Simulation summary

InGaZnO$_4$ (amorphous, low density, 5.53 g/cm³), O atom (neighbours Zn at 1.88 Å (which has 3 O), Ga at 1.89 Å (4 O), Zn at 2.07 Å (4 O), Zn at 2.09 Å (4 O); 2.21 Å from the defect) at an O vacancy (charge +2; the missing O was bonded to 2 Ga and 3 Zn; nearest metals Zn at 2.1 Å, Ga at 2.2 Å, Zn at 2.4 Å, Zn at 2.4 Å and Ga at 2.8 Å), 1 eV broadening, energy scale calibrated to ZnO's measured peak | r2SCAN with a full core hole (remark: not checked against measurements; a learned potential made the glass; includes a lasting rearrangement of the glass) | oxygen K-edge photoabsorption cross section at peak 1 of 2: 1.52 Mb | σ$_{abs}$ at O K-edge peak 2 of 2: 0.44 Mb